Calculated properties

compound  case  functional  remark  Al-O distance in the transition state (breaking bond) [Å]  magnitude of the transition state's imaginary frequency (rigid slab) [cm-1]  net Bader charge on the adsorbate in the transition state [e]  zero-point correction to the forward barrier [eV]
the reaction Al(hfac)(CH3)2* → Al(CH3)2* + hfac* on Rh(111)  hfac: hexafluoroacetylacetonate  rev-vdW-DF2  DFT didn't follow the whole path  2.74  102  -0.05  -0.02